formula  case  method  remark  result
substrate-free Hf0.5Zr0.5O2 film 6 cation layers thick, cut parallel to the (001) plane of the monoclinic P21/c crystal  Hf and Zr in alternate planes, 2×1 cell, bare, doped with 1 Sr for Hf and 1 O vacancy per 53 Å² cell, dopants in the middle layers  one-shot HSE06 on r2SCAN+rVV10 orbitals and geometries  not checked against measurements  dopant solution energy (rocksalt SrO consumed, monoclinic HfO2 formed) 1.244 eV per Sr
freestanding (010)-oriented ZrO2 thin film 6 cation layers thick, cut from the ferroelectric orthorhombic Pca2_1 phase  polarization axis c, 2×1 in-plane supercell, no surface passivation, 1 Zr replaced by Sr plus 1 O vacancy per 54 Å², substitution in the cation layer nearest the surface  PBEsol on r2SCAN+rVV10 geometries  not checked against measurements  dopant solution energy (rocksalt SrO consumed, monoclinic ZrO2 formed) -1.030 eV per Sr; Δ(E_vac,near − E_vac,far) on doping (faces near to and far from the dopants) -1.30 eV